Simulation summary

When TaS2 (P63/mmc) is measured, the density is 6.93 g/cm³ (2s, x-ray). Calculations on 2H-TaS2 [P63/mmc] with r2SCAN+rVV10 yield a ρ of 6.96 g cm⁻³ and a DOS at EF of 0.56 per eV per atom.
With r2SCAN+rVV10, we obtain for cubic perovskite CsCaF3 a ρ of 4.22 g cm⁻³, an E_compound − E_competing phases of -12 meV atom⁻¹ and an atomisation energy per atom of 4.92 eV atom⁻¹.
With r²SCAN, we obtain for Ca2LaF7 [I4/mmm] a ρ of 4.52 g cm⁻³, an E_compound − E_competing phases of 50 meV atom⁻¹ and an atomisation energy per atom of 5.73 eV atom⁻¹.
Calculations on Li2TcI6 [C2/m] with optB88-vdW yield a ρ of 4.87 g cm⁻³.